First-principles data

According to DFT-HSE06, orthorhombic Ca2Mg2(CN2)N2 (Pnma, no. 62) has a formation energy of -0.72 eV per atom.